GGA-PBEsol gives FeCo2Ni (space group I-4m2) (-1.6% (001) biaxial strain) a strain perpendicular to the (001) plane of 1.918 %. GGA-PBEsol predicts that ScU3Cu8Si8 (space group I4mm) (+3% (001) biaxial strain) has a strain perpendicular to the (001) plane of -3.681 %. r²SCAN gives ScTa2Ga4 (space group I4/mmm) (+0.75% (001) biaxial strain) a strain perpendicular to the (001) plane of -0.387 %. HSE06 predicts that InAl4As4Sb (space group I-4m2) (+0.8% (001) biaxial strain) has a strain perpendicular to the (001) plane of -0.789 %. r²SCAN gives V5Pd (space group P4/mmm) (-0.8% (001) biaxial strain) a strain perpendicular to the (001) plane of 0.876 %. r²SCAN gives YCoGa5 (space group P4/mmm) (+1.5% (001) biaxial strain) a strain perpendicular to the (001) plane of -0.870 %. r²SCAN predicts that Ni2AuZn (space group I4/mmm) (-2.25% (001) biaxial strain) has a strain perpendicular to the (001) plane of 3.718 %. GGA-PBEsol predicts that TiCoCu (space group I4mm) (+2.4% (001) biaxial strain) has a strain perpendicular to the (001) plane of -2.355 %. r²SCAN predicts that BaCuTe2 (space group P4/nmm) (+1% (001) biaxial strain) has a strain perpendicular to the (001) plane of -0.658 %. GGA-PBEsol predicts that SnSi3O8 (space group C2) (+1.5% (001) biaxial strain) has a strain perpendicular to the (001) plane of -0.043 %. GGA-PBEsol gives CaMn2P2 (space group I4/mmm) (-0.5% (001) biaxial strain) a strain perpendicular to the (001) plane of 0.570 %. r²SCAN predicts that MgHf2Ni9 (space group P4/mmm) (+1.6% (001) biaxial strain) has a strain perpendicular to the (001) plane of -1.738 %. GGA-PBEsol predicts that Fe3Pt2Pd3 (space group P-4m2) (+4.5% biaxial strain in the (001) plane) has a strain perpendicular to the (001) plane of -5.987 %. r²SCAN gives LaAlO (space group P4/nmm) (-1% (001) biaxial strain) a strain perpendicular to the (001) plane of 0.541 %. r²SCAN predicts that Ta5Mn4Ni (space group P4/mmm) (+2% biaxial strain in the (001) plane) has a strain perpendicular to the (001) plane of -1.690 %. GGA-PBEsol predicts that CrPd3 (space group I4/mmm) (-1.6% (001) biaxial strain) has a strain perpendicular to the (001) plane of 1.900 %.